β-Si3N4(0001) with 6.0 NH2 and 6.0 NH per nm², N atom (in AlCl2H5HfN3; bonded to 2 H, Al and Hf) of the adsorbed product of the step Hf-N-H* + AlCl3 → Hf-N-AlCl2* + HCl (earlier: HfCl4 binds at N-H and loses Cl as HCl, then NH3 replaces the grafted group's Cl with NH2, releasing HCl (three times)), coverage 0.67 per nm² | r²SCAN ΔSCF on r²SCAN+rVV10 geometries (remark: its lab check passed, but had no case like this; the product may have lower forms) | core-level N 1s binding energy (from the vacuum level of the adsorbate-free surface, calibrated to one measured line) 402.11 eV | core-level N 1s binding-energy shift (relative to the substrate's own line) 1.69 eV | initial-state part of the N 1s shift (relative to the substrate's own line) 0.69 eV | final-state (screening) part of the N 1s shift (relative to the substrate's own line) 1.00 eV
α-cristobalite SiO2(101) with 4.9 Q³ silanols/nm², N atom (in C10H25HfN2O; bonded to 2 C and Hf; one of 2 alike) of the adsorbed product of the step O-Hf(NEtMe)3* + tBuOH → O-Hf(NEtMe)2(OtBu)* + HNEtMe (earlier: Hf(NEtMe)4 binds at O-H and loses NEtMe as HNEtMe), adsorbed at a surface density of 0.61 × 10¹⁴ per cm² | HSE06 ΔSCF on r²SCAN+rVV10 geometries (remark: its lab check passed, but had no case like this; the product may have lower forms) | core-level N 1s binding energy (from the vacuum level of the adsorbate-free surface, calibrated to one measured line) 402.68 eV